CuNbO₃ (R3̄c, #167), uniaxial strain ε = -2.4% along [11̄00]
functional: LDA
me*: 0.47 mₑ

cubic diamond (C), -1.5% biaxial strain in (001), no Poisson relaxation
functional: r2SCAN
me*: 0.38 mₑ
experiment: unstrained C (diamond, Fd-3m): electron mass 0.386 m_e (single crystal, conductivity, time-resolved cyclotron resonance)

ordered PbHf₀.₅Ti₀.₅O₃ (P4/mmm, #123)
functional: PBEsol+U
remark: doubtful
me*: 0.84 mₑ

Zn₃InAlO₆ (R3m, #160), -3% biaxial strain in (0001), no Poisson relaxation
functional: PBEsol
me*: 0.25 mₑ